{"formula": "H solute at the Σ9 (221)[1-10] STGB in fcc Rh", "case": "interstitially segregated, 1.15 solute atoms per square nanometre", "xc": "r2SCAN", "nearest-neighbour H–Rh spacing (minimum) [Å]": 1.86, "q_Bader(H solute) [e]": -0.09, "extra boundary-normal displacement of the grains compared with the clean boundary (positive = expansion) [Å]": 0.02}